With LAK, we obtain for hexagonal Li3P in P63/mmc a net magnetization of 0.0 μB per atom.